{"formula": "ScPt4In3", "sg": "I4/mmm", "xc": "r²SCAN", "resistivity times mean free path along worst axis [×10⁻¹⁶ Ω m²]": 38.9}
{"formula": "hexagonal In3AgPtPdY3", "sg": "P-6, no. 174", "xc": "r²SCAN", "resistivity times mean free path along worst axis [×10⁻¹⁶ Ω m²]": 32.3}
{"formula": "orthorhombic Rh2Ni2Y3Si4", "sg": "Immm, no. 71", "xc": "r²SCAN", "resistivity times mean free path along worst axis [×10⁻¹⁶ Ω m²]": 30.3}
{"formula": "monoclinic GaAuSr2N", "sg": "P2_1/m, no. 11", "xc": "r²SCAN", "resistivity times mean free path along worst axis [×10⁻¹⁶ Ω m²]": 44.9}
{"formula": "tetragonal GaCu2LaSi", "sg": "I4mm, no. 107", "xc": "r²SCAN", "resistivity times mean free path along worst axis [×10⁻¹⁶ Ω m²]": 14.0}
{"formula": "monoclinic Nb2CuTe4", "sg": "Pm, no. 6", "xc": "r²SCAN", "resistivity times mean free path along worst axis [×10⁻¹⁶ Ω m²]": 90.7}
{"formula": "La2IrPdSi4", "sg": "Amm2", "xc": "r²SCAN", "resistivity times mean free path along worst axis [×10⁻¹⁶ Ω m²]": 55.0}
{"formula": "orthorhombic PdCsH2", "sg": "Cmcm, no. 63", "xc": "r²SCAN", "resistivity times mean free path along worst axis [×10⁻¹⁶ Ω m²]": 524}
{"formula": "Ti4GaGe7", "sg": "I-4m2", "xc": "r²SCAN", "resistivity times mean free path along worst axis [×10⁻¹⁶ Ω m²]": 87.0}
{"formula": "tetragonal PdZrHf4", "sg": "P4/mmm, no. 123", "xc": "r²SCAN", "resistivity times mean free path along worst axis [×10⁻¹⁶ Ω m²]": 28.2}
{"formula": "tetragonal RuPd2O6", "sg": "P4_2/mnm, no. 136", "xc": "r²SCAN", "resistivity times mean free path along worst axis [×10⁻¹⁶ Ω m²]": 38.2, "spin polarisation of current [%]": 61}
{"formula": "tetragonal ZnCu5P", "sg": "P4/mmm, no. 123", "xc": "r²SCAN", "resistivity times mean free path along worst axis [×10⁻¹⁶ Ω m²]": 9.47}
{"formula": "ScFeRh2Sb2", "sg": "Pmn21", "xc": "r²SCAN", "resistivity times mean free path along worst axis [×10⁻¹⁶ Ω m²]": 73.3, "spin polarisation of current [%]": 92}
{"formula": "orthorhombic Ru6TaY5", "sg": "Immm, no. 71", "xc": "r²SCAN", "resistivity times mean free path along worst axis [×10⁻¹⁶ Ω m²]": 13.5}
{"formula": "YFe2Al2C", "sg": "P4/mmm", "xc": "r²SCAN", "resistivity times mean free path along worst axis [×10⁻¹⁶ Ω m²]": 22.7}
{"formula": "YSc4In5", "sg": "P4/mmm", "xc": "r²SCAN", "resistivity times mean free path along worst axis [×10⁻¹⁶ Ω m²]": 28.0}
{"formula": "orthorhombic In2ScY", "sg": "Pmmm, no. 47", "xc": "r²SCAN", "resistivity times mean free path along worst axis [×10⁻¹⁶ Ω m²]": 23.0}
{"formula": "Y2MgPd3", "sg": "P-3m1", "xc": "r²SCAN", "resistivity times mean free path along worst axis [×10⁻¹⁶ Ω m²]": 15.1}
{"formula": "orthorhombic Zr5Ge2As2", "sg": "Cmce, no. 64", "xc": "r²SCAN", "resistivity times mean free path along worst axis [×10⁻¹⁶ Ω m²]": 53.3}
{"formula": "monoclinic ZnPt2Sr2", "sg": "C2/c, no. 15", "xc": "r²SCAN", "resistivity times mean free path along worst axis [×10⁻¹⁶ Ω m²]": 40.7}
{"formula": "orthorhombic Zr3BN", "sg": "Cmcm, no. 63", "xc": "r²SCAN", "resistivity times mean free path along worst axis [×10⁻¹⁶ Ω m²]": 25.9}
{"formula": "tetragonal Ir2NiMgB", "sg": "P4/mmm, no. 123", "xc": "r²SCAN", "resistivity times mean free path along worst axis [×10⁻¹⁶ Ω m²]": 20.8, "spin polarisation of current [%]": -48}
{"formula": "tetragonal Zn2Rh2B", "sg": "P4/mbm, no. 127", "xc": "r²SCAN", "resistivity times mean free path along worst axis [×10⁻¹⁶ Ω m²]": 46.1}
{"formula": "K2MnCr2Te6", "sg": "C2/m", "xc": "r2SCAN+rVV10", "resistivity times mean free path along worst axis [×10⁻¹⁶ Ω m²]": 364, "spin polarisation of current [%]": 99}
{"formula": "tetragonal Zn4Ru", "sg": "I4/m, no. 87", "xc": "r²SCAN", "resistivity times mean free path along worst axis [×10⁻¹⁶ Ω m²]": 24.1, "spin polarisation of current [%]": 23}
{"formula": "orthorhombic Ru2ScSi2", "sg": "Pbcm, no. 57", "xc": "r²SCAN", "resistivity times mean free path along worst axis [×10⁻¹⁶ Ω m²]": 243}
{"formula": "tetragonal Zn4AuNi5", "sg": "P4/mmm, no. 123", "xc": "r²SCAN", "resistivity times mean free path along worst axis [×10⁻¹⁶ Ω m²]": 13.8}
{"formula": "tetragonal La8GeSb5", "sg": "I-4, no. 82", "xc": "r2SCAN+rVV10", "resistivity times mean free path along worst axis [×10⁻¹⁶ Ω m²]": 37.4}
{"formula": "tetragonal CoMnZrHf", "sg": "P4mm, no. 99", "xc": "r²SCAN", "resistivity times mean free path along worst axis [×10⁻¹⁶ Ω m²]": 78.2}
{"formula": "rhombohedral Sc3MgY3S8", "sg": "R-3m, no. 166", "xc": "r²SCAN", "resistivity times mean free path along worst axis [×10⁻¹⁶ Ω m²]": 22.5}
{"formula": "rhombohedral Al6Ag", "sg": "R-3m, no. 166", "xc": "r²SCAN", "resistivity times mean free path along worst axis [×10⁻¹⁶ Ω m²]": 9.77}
{"formula": "orthorhombic CoYbGe2", "sg": "Cmcm, no. 63", "xc": "r²SCAN", "resistivity times mean free path along worst axis [×10⁻¹⁶ Ω m²]": 18.9}